DFT results

[r2SCAN] monoclinic N2 Sn2 Sr3 (P2_1/m): computed energy band gap = 0.00 eV
[vdW-DF3-opt2] tetragonal Cl1 In1 Se1 Sn1 (P4/nmm): formation energy from the elements = -0.69 eV atom⁻¹
[r2SCAN] VNi4P16 (C2/c): total magnetic moment per atom = 0.00 μ_B/atom
[the Bethe-Salpeter equation (on r2SCAN's bands)] orthorhombic metaboric acid (P2_12_12_1), gap: G0W0: BSE binding energy of the lowest singlet exciton = 0.937 eV, energy offset ΔE of the lowest optically bright exciton from the lowest singlet state = 542 meV, splitting between the lowest singlet and the first non-dark singlet = 542 meV, total oscillator strength f_tot of the first bright exciton = 1.85 per nm³, f_osc (first bright exciton, optimal polarization) = 5.5 per nm³, singlet–triplet exchange splitting of the lowest exciton = 122.6 meV
[r2SCAN] rhombohedral B2 S4 Sr1 (R-3): total magnetic moment per atom = 0.00 μ_B/atom
[r2SCAN] trigonal As1 Ba1 H1 Mg1 (P3m1): r2SCAN-calculated ε_inf = 7.18
[PBEsol] Hg3BO3 (R-3): volume per atom = 17.1 Å^3/atom
[r2SCAN] triclinic Na2 O3 Ti1 (P-1): volume per atom = 10.9 Å^3/atom